With DFT (r2SCAN), we obtain for a neutral lead antisite on the selenium site (site 2 of 4) in Pb6SnSe7 (lead tin selenide) (C2/m) (simulation box of 42 atoms) a mean outward shift of the defect site's first shell of neighbours of 0.054 Å and a largest shift of a host atom of 0.125 Å.